Calculated properties

DFT (r2SCAN) run on reconstructed bare β-Ga2O3(010), recoil ejection of O from the surface, kick 50° from the outward normal at a random open azimuth to the O atom, which has 2 O-Ga bonds to the surface and is outermost, 1.37 nm² cell at 0 K finished: mean length of its O-Ga bonds to the surface (before the kick) = 1.83 Å, Bader charge of the kicked O (before the kick) = -1.18 e, mean Bader charge of the Ga bonded to it (before the kick) = 1.87 e